First-principles data

At the RPBE on r2SCAN geometries level, Be diffusion via vacancies in Al in Fm-3m (occupying the Al lattice site, associated with a missing Al atom) (remark: not checked against measurements) shows a migration barrier (in all three dimensions) of 0.47 eV, a top of the highest hop in which the guest moves (above the lowest guest-vacancy pair) of 0.47 eV and a solute-vacancy binding energy (positive if they attract) of -0.03 eV. At the rev-vdW-DF2 level, the band of the Si-O stretch of OH bonded to Si (mixed with the motion of the slab's own bonds; bend of OH bonded to Si; the higher in wavenumber of 2 such; 6 modes per cell) at the reacting site before the step O-MoOCl3* + NH3 → O-MoOCl2(NH2)* + HCl (earlier: MoOCl4 binds at O-H and loses Cl as HCl) on hydroxylated (101) face of α-cristobalite SiO2 with 4.9 OH nm⁻² present as single silanols (simulation cell of 1.6 nm²) (remark: such values missed their lab check in r2SCAN+rVV10) shows a harmonic wavenumber (intensity-weighted mean) of 946 cm-1. At the rev-vdW-DF2 level, niobium atom replacing tellurium in a free-standing 2H-MoTe2 monolayer (remark: a lower bound, as the guest's own compounds aren't counted; not checked against measurements) shows a formation energy when neutral (Mo-rich, with Nb from bcc Nb) of 3.01 eV and a formation energy when neutral (Te-rich, with Nb from bcc Nb) of 3.27 eV. According to HSE06 hybrid DFT, an interstitial Li atom in cubic AlP (chemical potentials referenced to the elemental phases) (remark: a lower state may be missing; not checked against measurements) has a formation energy with Fermi level in mid gap of -0.61 eV, a most stable charge with Fermi level in mid gap of 1 e and a formation energy with Fermi level at valence band top (charge +1) of -1.76 eV. According to r2SCAN + harmonic transition-state theory, Br_i migration in Pt in Fm-3m (remark: not checked against measurements; run without spin, though r2SCAN would give the crystal moments; the small cell strains the interstitial, raising its energy; the small cell strains the saddle, raising its energy; most of the impurity would be trapped at vacancies, so a measured diffusivity would be lower) has a log10 of the diffusivity in m²/s (100 °C) of -12.9, a log10 of the diffusivity in m²/s (400 °C) of -10.0, a log10 of the diffusivity in m²/s (800 °C) of -8.6, an activation energy of diffusion (Arrhenius slope at 400 °C) of 0.48 eV and a log10 of the diffusion prefactor D0 in m²/s (400 °C) of -6.4. At the r2SCAN+rVV10 level, an individual Co adatom on Rh(111) at +1.5% (tensile) in-plane biaxial strain (remark: not checked against measurements; the slab's magnetism may be an artefact) shows a hopping diffusion barrier in the easiest direction of 0.144 eV. According to r2SCAN ΔSCF on r2SCAN+rVV10 geometries, a C atom (bonded to H, 2 C and Mg; one of 5 alike) of adsorbed MgCp2 (with a ligand detached from its metal) on bare (110) face of NiAl (coverage 1.08 × 10¹⁴ cm⁻²) (remark: not checked against measurements; partly dissociated, with a bond stretched by over 18%) has a core-level C 1s binding-energy shift (relative to C bonded to H, 2 C and Mg in gaseous MgCp2, after adding the adsorbate-free surface's work function) of -0.94 eV, an initial-state part of the C 1s shift (relative to C bonded to H, 2 C and Mg in gaseous MgCp2, after adding the adsorbate-free surface's work function) of 0.77 eV and a final-state (screening) part of the C 1s shift (relative to C bonded to H, 2 C and Mg in gaseous MgCp2, after adding the adsorbate-free surface's work function) of -1.71 eV. At the r2SCAN meta-GGA level, substitutional Te adjacent to substitutional Sb in Si (net spin moment: 0 μB for charge +1, 1 μB for charge 0) (remark: it has rearranged away from the named sites; depends on the cell's size; such energies were too low in their lab check) shows a vertical photoionization energy (electron release from charge 0) of 0.10 eV, a vertical emission energy if radiative (hole capture at charge 0) of 0.68 eV and a vertical photoionization energy (hole release from charge +1) of 0.73 eV. According to r2SCAN meta-GGA, an added Sn atom in a-In2O3 (net charge +4, mean of per-cell minimum-energy sites) (remark: a learned potential made the glass) has a Bader charge of Sn of 2.52 e and a net spin moment of 0.0 μB. According to r2SCAN ΔSCF on HSE06 geometries, an O atom (bonded to 1 Si at 1.63 Å and 1 Hf at 1.91 Å with an angle of 163°; 5.1 Å from the defect's centre; at the SiO2/HfO2 interface nearest the channel's lower face) at interstitial H (charge -1; 0.6 Å into the amorphous SiO2 from the SiO2/HfO2 interface nearest the channel's lower face) in a stack of HfO2 on SiO2/Si(110) (remark: atoms' shifts narrowly missed their lab check; one small model of the interface) has a core-level O 1s binding-energy shift (relative to the same atom without the defect) of -0.18 eV. At the r2SCAN + Landauer transport level, W_Al at the (211) twin boundary in θ-CuAl2 (GB solute coverage = 2.71 atoms nm⁻²) (remark: this method missed its lab check on pure metals' clean boundaries; may include another fault beside the boundary; may not be converged) shows a specific resistance added to the clean boundary's of 0.347 fΩ m², a specific resistance of 1.26 fΩ m², a mean electron reflection probability of 54.5 % and a Landauer conductance per area of 0.4326 ×10¹⁵ S/m². At the r2SCAN+rVV10 level, a free-standing (-111) film of 6 cation layers cut from monoclinic (P21/c) ZrO2 (with 2 H2O taken up on each face, doped with 1 Sr for Zr and 1 O vacancy per 44 Å² cell, dopants in the outermost cation layer) (remark: not checked against measurements; includes a lasting rearrangement of the host; sensitive to the arrangement of H) shows a change on doping in the vacuum-level step (face near the dopants minus far face) of -0.85 eV. At the HSE06 on r2SCAN geometries level, an O atom (bonded to 2 In and 2 Zn; 3.46 Å from the defect) at an O vacancy (charge +2; the missing O was bonded to 2 In and 1 Ga; nearest metals In at 1.4 Å, In at 2.5 Å, Zn at 2.9 Å, Ga at 3.0 Å and Zn at 3.3 Å) in In-Ga-Zn oxide (amorphous, 5:1:3 metal atomic ratio) (remark: such values missed their lab check; a learned potential made the glass; includes a lasting rearrangement of the glass) shows a quadrupole coupling C_Q of ¹⁷O of -2.92 MHz. At the r2SCAN+rVV10 level, a P4mm PbTiO3(001) ferroelectric capacitor with SrO-terminated SrRuO3(001) top and bottom electrodes in short circuit (17 cation planes thick, TiO2-terminated, cubic perovskite SrRuO3 electrodes strained to the film, abrupt single-domain model, with Nb replacing all outermost cations at the top interface, P pointing away from the top interface, planes counted from the top interface) (remark: not checked against measurements) shows an out-of-plane polar cation-anion offset in cation plane 1 of 0.15 Å, an out-of-plane polar cation-anion offset in cation plane 2 of 0.45 Å, an out-of-plane polar cation-anion offset in cation plane 3 of 0.30 Å, an out-of-plane polar cation-anion offset in cation plane 4 of 0.42 Å, an out-of-plane polar cation-anion offset in cation plane 5 of 0.31 Å and an out-of-plane polar cation-anion offset in cation plane 6 of 0.42 Å. At the r2SCAN meta-GGA level, an O atom (bonded to 4 Zn; 3.04 Å from the defect) at an O vacancy (charge +2; the missing O was bonded to 1 In and 3 Zn; nearest metals Zn at 2.2 Å, In at 2.3 Å, Zn at 2.3 Å, Zn at 2.5 Å and Zn at 3.3 Å) in amorphous In-Zn oxide (In:Zn = 1:5) (remark: not checked against measurements; a learned potential made the glass; without the cell's charged background, about 0.2 eV higher per unit of positive charge; with the core hole its sign may differ) shows an initial-state O 1s binding-energy shift (relative to its element's mean in the defect-free film) of -0.17 eV and an initial-state O 1s binding-energy shift (relative to the same atom without the defect) of -0.02 eV. According to DFT (PBEsol), the band of the torsion of OH bonded to Ga (one mode per cell) at the reacting site before the step O-H* + TiCl4 → O-TiCl3* + HCl on amorphous InGaZnO4 slab bearing 6.9 OH per square nanometer of surface (simulation cell of 1.2 nm²) (remark: not checked against measurements; one small patch, and a learned potential made the glass; rough, from few k-points) has an infrared intensity (per cell, summed over both in-plane directions) of 120 km/mol. At the PBEsol ΔSCF on r2SCAN+rVV10 geometries level, a C atom (bonded to 2 H, C and S) of intact adsorbed BuSH on p(2×2) asymmetric-dimer reconstruction of clean Ge(100) (coverage 0.78 × 10¹⁴ cm⁻²) (remark: not checked against measurements; less sure, as electrons probably drifted into a level that the hole pulls down) shows a core-level C 1s binding-energy shift (relative to C bonded to 2 H, C and S in gaseous BuSH) of -1.04 eV. According to r2SCAN on HSE06 geometries, Ru on the Al site in α-Al2O3 (charge +2, spin 3/2, about C3 symmetry, nucleus: O with 4 Al at 1.85 to 2.00 Å, 3.48 Å from the atom with the most spin, mean of 3 alike) (remark: in a test radical the isotropic part was over 25% off the all-electron value) has an isotropic ¹⁷O hyperfine coupling a of -0.86 MHz and an axial ¹⁷O hyperfine coupling b (A∥ = a + 2b) of -0.66 MHz. According to HSE06 at r2SCAN's lattice, a vacancy on the Zn sublattice adjacent to Al on the Zn site in ZnTe (charge -1, Cs symmetry, local vibrational mode: the 3rd highest of 3) has a harmonic wavenumber (64-site cell, one k-point) of 296 cm-1. At the r2SCAN meta-GGA level, CdTe in F-43m (strained along the (110) plane normal, no lateral cell relaxation) shows a lowest phonon frequency (over a small supercell's wavevectors without the translations, negative if imaginary, at 12% tensile strain) of 0.99 THz and a lowest phonon frequency (over a small supercell's wavevectors without the translations, negative if imaginary, at 15% tensile strain) of 0.58 THz. At the rev-vdW-DF2 level, SiH4 adsorbed on Si-terminated NbSi2(10-12) precovered with 13.7 Si per nm² (1.53 nm² cell) (remark: this method missed its lab check on clean surfaces; an adsorbed state may be short-lived; the layer has a lower arrangement that the search missed; it binds differently on the clean surface) shows a change in adsorption energy from the clean surface (positive if weaker) of 0.56 eV. At the RPBE on rescaled rev-vdW-DF2 geometries level, subsurface interstitial O under the Ru(10-11) surface (the most weakly bound atom of an adsorbed layer of 4.5 O atoms/nm² (3 per cell), with the others left on the surface, most stable site 2.15 to 4.3 Å deep) (remark: the same calculation in rev-vdW-DF2 missed its lab check on pure metals) shows an energy relative to O on the surface of 3.90 eV. According to DFT (PBEsol), Ti_4 cluster on the clean RuAl(110) surface (energetically best mounded or standing shape) has a shortest Ti-Ti distance within the cluster of 2.68 Å, a shortest distance to a surface Ru atom of 2.26 Å, a net Bader charge on the cluster of 2.01 e, a net Hirshfeld spin moment on the cluster of 3.4 μB and an adhesion energy against the free cluster frozen in this shape (positive if bound) of 12.71 eV. According to RPBE ΔSCF on r2SCAN+rVV10 geometries, a C atom (in C6H18HfN3; bonded to 3 H and N; C-N 1.47 Å; one of 5 alike) of reacted HfCp(NMe2)3 (split into C6H18HfN3 (on Si and Ti) and C5H5 (on Ti)) on clean C54-TiSi2(001) (coverage 0.64 × 10¹⁴ cm⁻²) (remark: not checked against measurements; the thin slab distorts; the surface is metastable, as it has a lower form; other products may be lower) has a core-level C 1s binding-energy shift (relative to C bonded to 3 H and N in gaseous HfCp(NMe2)3, after adding the adsorbate-free surface's work function) of -1.49 eV.